In the lab, SiO2 (alpha quartz, P3121) shows a formation enthalpy of -910.94 kJ/mol. Calculations on silicon dioxide [I-4m2] with MACE-MPA-0 (machine-learned potential) yield a heat of formation of -3.0 eV/atom.

With PBE, we obtain for Pb<sub>2</sub>ZrSnO<sub>6</sub> [P4/mmm] a heat of formation of -1.9 eV/atom.

Calculations on SrAl<sub>2</sub>TiO<sub>6</sub> [I-42m] with SevenNet-l3i5 (machine-learned potential) yield a heat of formation of -2.8 eV/atom.

With r2SCAN+rVV10, we obtain for LiCNi3 [Pm-3m] (remark: doubtful: it includes the strain energy of another functional's geometry) a heat of formation of 0.0 eV/atom.

With PBE, we obtain for HfTiSiGe [Pm] a heat of formation of -0.7 eV/atom.

Calculations on KBiZr2O6 [I-42m] with r2SCAN+rVV10 yield a heat of formation of -2.8 eV/atom.

With PET-OMat-S (machine-learned potential), we obtain for RuNi3GeSi3 [Pm] a heat of formation of -0.5 eV/atom.

Calculations on InAl<sub>3</sub>As<sub>3</sub>Sb [Ima2] with PBE (remark: doubtful: it includes the strain energy of another functional's geometry) yield a heat of formation of -0.3 eV/atom.

Experimentally, ZnWO4 (P2/c) has a formation enthalpy of -1230.9 kJ/mol (monoclinic, 298 K). Calculations on monoclinic zinc tungstate with LDA (remark: doubtful: it includes the strain energy of another functional's geometry) yield a heat of formation of -2.2 eV/atom.

Calculations on LuFe9Ge2 [I41/amd] with PBE yield a heat of formation of -0.1 eV/atom.

With LDA, we obtain for ordered InAs<sub>0.5</sub>Sb<sub>0.5</sub> [P-4m2] a heat of formation of -0.1 eV/atom.

Calculations on Ag<sub>3</sub>In<sub>3</sub>SnSb [Pm] with PBE yield a heat of formation of 0.0 eV/atom.